crystal & space group & method & result \\
\hline
Mg3 Pt2 & C2/m & DFT (r2SCAN) & resistivity times mean free path along worst axis 14.9 ×10⁻¹⁶ Ω m² \\
Mg1 Sc2 Y1 & P4/mmm & DFT (r2SCAN) & resistivity times mean free path along worst axis 51.7 ×10⁻¹⁶ Ω m² \\
MgTi2Ir2CuAl2 & P-4m2 & DFT (r2SCAN) & resistivity times mean free path along worst axis 24.6 ×10⁻¹⁶ Ω m² \\
Hf1 Rh2 Y1 & P4/mmm & DFT (r2SCAN) & resistivity times mean free path along worst axis 11.2 ×10⁻¹⁶ Ω m² \\
Al4 Au5 & Immm & DFT (r2SCAN) & resistivity times mean free path along worst axis 22.9 ×10⁻¹⁶ Ω m² \\
Ac1 Ca1 Rh1 Zn1 & Amm2 & DFT (r2SCAN) & resistivity times mean free path along worst axis 29.2 ×10⁻¹⁶ Ω m² \\
In5 Sc6 Zr1 & Immm & DFT (r2SCAN) & resistivity times mean free path along worst axis 42.0 ×10⁻¹⁶ Ω m²; spin polarisation of current -11 % \\
SrCaGa2N2 & P4mm & DFT (r2SCAN) & resistivity times mean free path along worst axis 71.4 ×10⁻¹⁶ Ω m² \\
Hf2Ir3Sn2 & R3m & DFT (r2SCAN) & resistivity times mean free path along worst axis 35.0 ×10⁻¹⁶ Ω m²; spin polarisation of current 96 % \\
Sc8PtZn2 & C2/m & DFT (r2SCAN) & resistivity times mean free path along worst axis 32.3 ×10⁻¹⁶ Ω m²; spin polarisation of current -4 % \\
La3 Pd4 Pt2 Si6 & P4mm & DFT (r2SCAN) & resistivity times mean free path along worst axis 43.9 ×10⁻¹⁶ Ω m² \\
Ga1 Ge1 Sc1 Zn1 & Pmmm & DFT (r2SCAN) & resistivity times mean free path along worst axis 10.8 ×10⁻¹⁶ Ω m² \\